{"formula": "CsYTi2O6", "sg": "P4/mmm", "case": "at 7.5 GPa", "xc": "DFT (LDA)", "calculated bandgap [eV]": 1.38}
{"formula": "vanadium disulfide (VS₂)", "case": "atomically thin sheet, strained +0.8% along both in-plane axes", "xc": "DFT (r2SCAN)", "remark": "doubtful: a missing or small moment may come from starting with too little spin, or none", "calculated bandgap [eV]": 0.00}